DFT-HSE06 gives Ca6SiO8 (Fm-3m) a magnetic moment per atom of 0.00 μ_B/atom.